Simulation summary

crystal, method, remark, result
reaction Ni(EtCp)* → Ni(cyclo[C(CHCH3)CHCHCHCH])* + H* on Ni-terminated δ-Ni2Si(100) (axes b < a < c), optB88-vdW//rev-vdW-DF2, this method puts whole depositions too far uphill, ΔE_rxn (species adsorbed separately) -0.26 eV
the gas-phase reaction WCl6 + H2O → WCl5(OH) + HCl, ωB97M-V//PBE0-D3(BJ), not checked against measurements; the barrier from the reactants' complex may be much higher, "H_TS − ΣH(separated reactants) at 298 K, one step 82.0 kJ mol⁻¹; activation Gibbs energy ΔG‡ at 298 K and 1 bar for a single step, with separated reactants as the zero of energy 120 kJ mol⁻¹; activation Gibbs energy ΔG‡ at 500 K and 1 bar for a single step, with separated reactants as the zero of energy 147 kJ mol⁻¹; activation Gibbs energy ΔG‡ at 700 K and 1 bar for a single step, with separated reactants as the zero of energy 173 kJ mol⁻¹"